First-principles data

LiAl(CN2)2 (C2/m, #12)
functional: DFT (r2SCAN)
theoretical density: 2.42 g cm⁻³
E_compound − E_competing phases: 34 meV per atom
cohesive energy: 5.56 eV per atom

YCuGe (P63/mmc, #194)
functional: DFT (r2SCAN)
theoretical density: 6.52 g cm⁻³
E_compound − E_competing phases: -61 meV per atom
cohesive energy: 4.74 eV per atom
N(EF): 0.29 per eV per atom

1T-HfTe2
functional: r²SCAN+rVV10
theoretical density: 7.78 g cm⁻³
E_compound − E_competing phases: -125 meV per atom
cohesive energy: 4.88 eV per atom
N(EF): 0.12 per eV per atom

BaHf2N3 (I4/mmm, #139)
functional: DFT-PBEsol
theoretical density: 9.56 g cm⁻³
N(EF): 0.51 per eV per atom

W2O5Cl2 (C2/m, #12)
functional: optB86b-vdW
theoretical density: 5.35 g cm⁻³

DyIr3B2 (P6/mmm)
functional: DFT (r2SCAN)
theoretical density: 15.81 g cm⁻³
E_compound − E_competing phases: 5 meV per atom
N(EF): 0.28 per eV per atom

Hf2NbHS6 (P63/mmc, #194)
functional: r²SCAN+D4
theoretical density: 5.45 g cm⁻³
E_compound − E_competing phases: 50 meV per atom

LuScPt2 (Fm-3m, #225)
functional: DFT-PBEsol
theoretical density: 13.80 g cm⁻³
N(EF): 0.54 per eV per atom